Computed values

r2SCAN gives Fe2Pt9Ga [P4/mmm, tetragonal] a N(E_F) including spin-orbit coupling of 0.69 per eV per atom.

r2SCAN gives TiTa6C3S6 [C2/m] a N(E_F) including spin-orbit coupling of 0.30 per eV per atom and an atomisation energy per atom including spin-orbit effects of 6.75 eV atom⁻¹.

r2SCAN gives PdAu3Zn2 [C2/m, monoclinic] a N(E_F) including spin-orbit coupling of 0.29 per eV per atom.

r2SCAN gives IrAlSi [Pmn2_1, orthorhombic] a N(E_F) including spin-orbit coupling of 0.29 per eV per atom and an atomisation energy per atom including spin-orbit effects of 5.59 eV atom⁻¹.

r2SCAN predicts that V2Pd6Au [C2/m, monoclinic] has a N(E_F) including spin-orbit coupling of 0.68 per eV per atom.

r2SCAN predicts that Ag5Sb [Cmmm, orthorhombic] has a N(E_F) including spin-orbit coupling of 0.27 per eV per atom.

r2SCAN predicts that PdCu6Au [P-6m2] has a N(E_F) including spin-orbit coupling of 0.27 per eV per atom.

r2SCAN+rVV10 gives LaRhBi3 [Pbcm, orthorhombic] a N(E_F) including spin-orbit coupling of 0.42 per eV per atom.

r2SCAN gives Ca3HfZr2As6 [C2/m] a N(E_F) including spin-orbit coupling of 0.12 per eV per atom.

r2SCAN gives MgAu8Al2 [P-1] a N(E_F) including spin-orbit coupling of 0.22 per eV per atom.

r2SCAN predicts that Zr3Au2Zn [P4/mmm, tetragonal] has a N(E_F) including spin-orbit coupling of 0.67 per eV per atom.

r2SCAN gives PdAuZnIn [F-43m, cubic] a N(E_F) including spin-orbit coupling of 0.28 per eV per atom.

r2SCAN gives ZrTa6C3S6 [C2/m] a N(E_F) including spin-orbit coupling of 0.33 per eV per atom and an atomisation energy per atom including spin-orbit effects of 6.82 eV atom⁻¹.

r2SCAN predicts that Sc4CSb2 [I4/mmm, tetragonal] has a N(E_F) including spin-orbit coupling of 0.70 per eV per atom.

r2SCAN gives Y4Ta2Si3C3 [C2/c, monoclinic] a N(E_F) including spin-orbit coupling of 0.38 per eV per atom and an atomisation energy per atom including spin-orbit effects of 6.37 eV atom⁻¹.

r2SCAN+rVV10 gives Y6Bi5Se [C2/m, monoclinic] a N(E_F) including spin-orbit coupling of 0.22 per eV per atom.

r2SCAN gives Pt8CuGa2 [C2/m] a N(E_F) including spin-orbit coupling of 0.74 per eV per atom.

r2SCAN gives Cu4Au4Ga [I4/mmm, tetragonal] a N(E_F) including spin-orbit coupling of 0.31 per eV per atom.

r2SCAN predicts that L11 PtCu has a N(E_F) including spin-orbit coupling of 0.39 per eV per atom and an atomisation energy per atom including spin-orbit effects of 4.70 eV atom⁻¹.

r2SCAN predicts that Ni3RhPt12 [P4/mmm, tetragonal] has a N(E_F) including spin-orbit coupling of 1.30 per eV per atom and an atomisation energy per atom including spin-orbit effects of 5.11 eV atom⁻¹.

r2SCAN+rVV10 predicts that Mn2Te2Se [R-3m] has a N(E_F) including spin-orbit coupling of 0.30 per eV per atom.

r2SCAN gives La2Ir4AuSn3 [P-4m2] a N(E_F) including spin-orbit coupling of 0.55 per eV per atom.

r2SCAN+rVV10 predicts that AgCuHgGeTe4 [I-4, tetragonal] has a N(E_F) including spin-orbit coupling of 0.03 per eV per atom.

r2SCAN gives RaSrCu3AmO7 [Pmm2] a N(E_F) including spin-orbit coupling of 0.36 per eV per atom.